First-principles data

[r²SCAN] Cs2GeF6 (#225): E_f = -3.0 eV atom⁻¹